Simulation summary

Q: What does DFT (r2SCAN) give for V3SiN (Cmcm)?
A: The real part of the relative permittivity at 633 nm is -7.1 and the ε″(633 nm) is 27.

Task: estimate the DFT (r2SCAN) result for Zn8Rh4Sc (I4/mmm).
Answer: real part of the relative permittivity at 633 nm -1.9 and ε″(633 nm) 10

Q: What does DFT (r2SCAN) give for OsY2B6 (Pbam)?
A: The real part of the relative permittivity at 633 nm is 15 and the ε″(633 nm) is 14.

Q: What does DFT (r2SCAN) give for PdNiSrSi2 (I-4m2)?
A: The real part of the relative permittivity at 633 nm is -2.6 and the ε″(633 nm) is 7.8.

Q: What does DFT (r2SCAN) give for IrNi2Sr2 (Immm)?
A: The real part of the relative permittivity at 633 nm is -0.24 and the ε″(633 nm) is 16.

Task: estimate the DFT (r2SCAN) result for LaPdCuAu (R3m).
Answer: real part of the relative permittivity at 633 nm -5.3 and ε″(633 nm) 17

Q: What does DFT (r2SCAN) give for PtUGe (Imm2)?
A: The real part of the relative permittivity at 633 nm is 7.7 and the ε″(633 nm) is 21.

Task: estimate the DFT (r2SCAN) result for Zr4ZnN3 (P63/mmc).
Answer: real part of the relative permittivity at 633 nm -3.4 and ε″(633 nm) 18